Calculated properties

- V2N (space group P-31m), interstitial C, most stable site, C next to 6 V and 1 N, host N displaced off the lattice sites, C taken from diamond: r2SCAN (remark: not checked against measurements; the lowest interstitial has a host atom off its site, which may take a high barrier to reach; in the undisturbed crystal it would dissolve less, bind to vacancies more strongly and perhaps move faster) dissolution energy neglecting zero-point vibrations -0.10 eV
- NbN (space group P-6m2), Au on N's site: PBEsol on r2SCAN geometries (remark: not checked against measurements) dissolution energy of Au with bulk Au and N2 as reference states 10.99 eV
- Ta (space group Im-3m, no. 229), point defect Li_i: PBEsol on r2SCAN geometries (remark: not checked against measurements) heat of solution of Li from bulk lithium 4.21 eV
- Ta2N (space group P-31m), Pt on Ta's site: optB86b-vdW on r2SCAN geometries (remark: not checked against measurements) Pt impurity formation energy, referenced to bulk Pt and bulk Ta 2.41 eV
- CoSi2 (space group Fm-3m, no. 225), bound P–vacancy pair, with the vacancy on the Si site,, P next to 4 Co and 6 Si, including the vacancy's formation, P taken from PH3 with release of H2, removed Si referred to the pure element: r2SCAN (remark: not checked against measurements) dissolution energy neglecting zero-point vibrations 0.02 eV, ZPE-corrected solution energy -0.16 eV
- ZrC (space group Fm-3m, no. 225), point defect Sb_Zr, rich limits set by the pure elements or spontaneous vacancies, ignoring other compounds: optB86b-vdW on r2SCAN geometries (remark: not checked against measurements) heat of solution of bulk antimony at the Zr-rich limit 5.79 eV, heat of solution of bulk antimony at the C-rich limit 4.60 eV
- single W atom inserted into an amorphous SiN:H network with 20 at.% H, charge +1, Fermi level at mid-gap, mean over cells' lowest sites: HSE06 on r2SCAN geometries (remark: not checked against measurements; the glass is a bond-switching model) incorporation energy relative to an isolated W atom -4.82 eV
- ScAl (space group Pm-3m, no. 221), point defect Sb_Al: RPBE on r2SCAN geometries (remark: not checked against measurements) Sb impurity formation energy, referenced to bulk Sb and bulk Al 0.31 eV
- NiSi2 (space group Fm-3m, no. 225), point defect Au_Si, rich limits set by the pure elements or spontaneous vacancies, ignoring other compounds: RPBE on r2SCAN geometries (remark: not checked against measurements) heat of solution of bulk gold at the Ni-rich limit -0.27 eV, heat of solution of bulk gold at the Si-rich limit 0.20 eV
- Pd (space group Fm-3m, no. 225), I–vacancy complex, I next to 12 Pd, including the vacancy's formation, I taken from HI with release of H2: r2SCAN (remark: not checked against measurements; run without spin, though r2SCAN would give the crystal moments) dissolution energy neglecting zero-point vibrations 0.64 eV, ZPE-corrected solution energy 0.64 eV
- Ru2Al3 (space group I4/mmm), Mn on Ru's site: RPBE on r2SCAN geometries (remark: not checked against measurements) Mn impurity formation energy, referenced to bulk Mn and bulk Ru 0.96 eV
- MoP (space group P-6m2), Mn on P's site, rich limits set by the pure elements or spontaneous vacancies, ignoring other compounds: PBEsol on r2SCAN geometries (remark: not checked against measurements) heat of solution of bulk manganese at the Mo-rich limit 1.98 eV, heat of solution of bulk manganese at the P-rich limit 3.50 eV